First-principles data

When Bi$_4$AuAgK$_4$Cs$_6$ (space group C2/m) is calculated with DFT-HSE06 (remark: doubtful: it includes the strain energy of another functional's geometry), the energy of mixing from Cs3K2AuBi2 and Cs3K2AgBi2 in the R-3m structure is -0.296 meV/atom.